Q: What does r2SCAN+D3(BJ) give for tetragonal In5P2As3 (I-4m2, tetragonal)?
A: The formation energy is -0.36 eV per atom.

Task: estimate the PET-OMat-S (machine-learned potential) result for W5AlN6 (P3m1).
Answer: formation energy -0.34 eV per atom

Task: estimate the DFT (r2SCAN) result for trigonal Cs2LiScCl6 (P-3m1, trigonal).
Answer: formation energy -2.40 eV per atom

Q: What does DFT (r2SCAN) give for tetragonal ZrV2N (P4/nmm, tetragonal)?
A: The formation energy is -0.97 eV per atom.

Task: estimate the RPA@r2SCAN result for rhombohedral BiInSe3 (R3m, rhombohedral).
Answer: formation energy -0.52 eV per atom

Q: What does r2SCAN+rVV10 give for tetragonal In2AlNAs2 (I-4m2, tetragonal)?
A: The formation energy is -0.24 eV per atom.

Q: What does SCAN give for orthorhombic ZrZnSb2 (Amm2, orthorhombic) (remark: doubtful: it includes the strain energy of another functional's geometry)?
A: The formation energy is -0.41 eV per atom.

Task: estimate the DFT-PBEsol result for cubic Nb2MoRu (Fm-3m, cubic).
Answer: formation energy -0.24 eV per atom

Task: estimate the RPA@r2SCAN result for Ir2AlSi (Fm-3m).
Answer: formation energy -0.53 eV per atom

Task: estimate the hybrid DFT (HSE06) result for cubic Sc6TaVO2 (Fm-3m, cubic).
Answer: formation energy -1.18 eV per atom

Q: What does DFT (r2SCAN) give for tetragonal CaRuNiSi2 (I-4m2, tetragonal)?
A: The formation energy is -0.73 eV per atom.

Q: What does rVV10 give for monoclinic ReMo2S5Te (Cm, monoclinic)?
A: The formation energy is -0.64 eV per atom.

Task: estimate the hybrid DFT (HSE06) result for monoclinic La3YO8 (Cm, monoclinic).
Answer: formation energy -3.00 eV per atom

Q: What does DFT-PBEsol give for rhombohedral AlP3 (R-3m, rhombohedral)?
A: The formation energy is -0.26 eV per atom.

Task: estimate the r2SCAN+SOC result for trigonal Mg3Hg3S4Te2 (P3m1, trigonal).
Answer: formation energy -0.74 eV per atom

Q: What does vdW-DF-C09 give for tetragonal K2CdGeO4 (I-4, tetragonal)?
A: The formation energy is -1.74 eV per atom.

Task: estimate the hybrid DFT (HSE06) result for tetragonal In4BiSb2Se (I-42m, tetragonal).
Answer: formation energy -0.19 eV per atom

Q: What does hybrid DFT (HSE06) give for tetragonal Ti3Cu2Pd (P4/mmm, tetragonal) (remark: doubtful: it includes the strain energy of another functional's geometry)?
A: The formation energy is -0.13 eV per atom.

Task: estimate the hybrid DFT (HSE06) result for Ti3V3C2N4 (P3m1).
Answer: formation energy -1.24 eV per atom

Task: estimate the DFT (r2SCAN) result for Sr2BaBN3 (P4/mmm).
Answer: formation energy -1.05 eV per atom

Q: What does BEEF-vdW give for orthorhombic VPt5 (Cmmm, orthorhombic)?
A: The formation energy is -0.32 eV per atom.

Q: What does DFT-PBEsol give for cubic MgY2In (Fm-3m, cubic)?
A: The formation energy is -0.38 eV per atom.

Task: estimate the DFT (r2SCAN) result for tetragonal HfPt2Ag (P4/mmm, tetragonal).
Answer: formation energy -0.82 eV per atom

Q: What does DFT-PBEsol give for In2SeBr2Cl2 (Fmmm)?
A: The formation energy is -0.54 eV per atom.